First-principles data

Within HSE06 hybrid DFT, Pt₅Au (P4/mmm) (at 15 GPa) is found to have a cell volume per atom of 14.7 Å³/atom.
CaGeCl4 (C2/m) was studied in rVV10, where its Γ-point frequency of the computational cell's topmost phonon branch equals 272.5 cm-1.